Compound, Space group, Functional, Result
CsHfSe2F, P2_1/m, r²SCAN+rVV10, NN Hf–F separation 1.97 Å; NN Hf–Se separation 2.62 Å; NN Cs–F separation 2.89 Å
Ca6Sb2ON, Fm-3m, r2SCAN meta-GGA, avg. Bader charge (Ca) 1.36 e; avg. Bader charge (Sb) -2.26 e; avg. Bader charge (O) -1.57 e; avg. Bader charge (N) -2.03 e